{"compound": "cesium sodium scandium chloride double perovskite", "method": "DFT-r2SCAN", "remark": "doubtful: the result may have an error that comes from the set-up or the analysis", "conduction-band effective mass [m0]": 3.18}
{"compound": "Cs₂GeClBr₃", "space_group": "Immm, orthorhombic", "system": "under biaxial strain of -2% in the (001) plane", "method": "DFT-r2SCAN", "conduction-band effective mass [m0]": 0.17}
{"compound": "C₆H₆N₂O₂", "space_group": "Pna2₁, orthorhombic", "system": "P = 2 GPa", "method": "rVV10", "remark": "doubtful: two programs disagree under rVV10", "conduction-band effective mass [m0]": 2.69}
{"compound": "Ba₂SnOS₃", "space_group": "Immm, orthorhombic", "method": "WC", "conduction-band effective mass [m0]": 0.29}
{"compound": "C₈H₈OS₂", "space_group": "P1̄, triclinic", "system": "under biaxial strain of +0.5% in the (001) plane", "method": "HISS", "conduction-band effective mass [m0]": 3.88}
{"compound": "PbTaNO₂", "space_group": "P4mm, tetragonal", "system": "constrained to the CaTaNO₂ lattice", "method": "WC", "remark": "doubtful", "conduction-band effective mass [m0]": 0.51}
{"compound": "MgAgGaTe₃", "space_group": "Cm, monoclinic", "method": "DFT-r2SCAN", "conduction-band effective mass [m0]": 0.13}
{"compound": "Cs₆BiSbSe₆", "space_group": "R3m, rhombohedral", "method": "DFT-HSE06", "conduction-band effective mass [m0]": 0.61}
{"compound": "B1 aluminium nitride", "system": "uniaxially strained by -1% along [110]", "method": "WC", "conduction-band effective mass [m0]": 0.40}
{"compound": "Ag2Zn2AlGaSe6", "space_group": "P1", "system": "-1.5% uniaxial strain along [010]", "method": "DFT-r2SCAN", "conduction-band effective mass [m0]": 0.13}
{"compound": "Pb₂I₃Br", "space_group": "P3̄m1, trigonal", "method": "MN12-SX", "conduction-band effective mass [m0]": 0.61}
{"compound": "C₁₀H₂₂MnN₄O₁₆P₄", "space_group": "P1̄, triclinic", "system": "P = 7.5 GPa", "method": "SOGGA", "remark": "doubtful", "conduction-band effective mass [m0]": 5.74}
{"compound": "Mg₃Cd₃S₄Se₂", "space_group": "P3m1, trigonal", "method": "DFT-HSE06", "conduction-band effective mass [m0]": 0.21}
{"compound": "CdPb₄S₄Se", "space_group": "R3m, rhombohedral", "system": "uniaxially strained by +0.75% along [112̄0]", "method": "DFT-PBEsol", "conduction-band effective mass [m0]": 0.14}
{"compound": "Ca2AuO2I", "space_group": "R-3m", "method": "DFT-r2SCAN", "conduction-band effective mass [m0]": 0.58}
{"compound": "NaTlIn₂Cl₄", "space_group": "P2/m, monoclinic", "method": "DFT-PBEsol", "remark": "doubtful", "conduction-band effective mass [m0]": 0.37}
{"compound": "C₄H₆I₂N₂Zn", "space_group": "Cmcm, orthorhombic", "system": "P = 8 GPa", "method": "GLLB-SC", "conduction-band effective mass [m0]": 1.09}
{"compound": "C₃H₅AuFN", "space_group": "P2₁/m, monoclinic", "method": "r²SCAN+D4+SOC", "remark": "doubtful", "conduction-band effective mass [m0]": 1.78}
{"compound": "sulfur(VI) oxide (SO₃)", "space_group": "P2₁/c, monoclinic", "system": "uniaxially strained by +1% along [001]", "method": "rev-vdW-DF2", "conduction-band effective mass [m0]": 0.82}
{"compound": "C12H16ZnN2S8", "space_group": "C2/m", "method": "HSE06+D3(BJ)", "conduction-band effective mass [m0]": 2.19}
{"compound": "AsOF", "space_group": "Cc, monoclinic", "system": "under biaxial strain of +3% in the (100) plane, other dimensions fixed", "method": "PBEsol+D3", "conduction-band effective mass [m0]": 0.86}
{"compound": "Ag₂Al₂SeS₃", "space_group": "C2, monoclinic", "method": "AK13", "conduction-band effective mass [m0]": 0.32}
{"compound": "Cd₂SiGeP₃Sb", "space_group": "P1, triclinic", "method": "DFT-r2SCAN", "conduction-band effective mass [m0]": 0.13}
{"compound": "Pb₃CdSe₂Te₂", "space_group": "R3̄m, rhombohedral", "system": "under biaxial strain of -1.5% in the (112̄0) plane", "method": "DFT-PBEsol", "conduction-band effective mass [m0]": 0.15}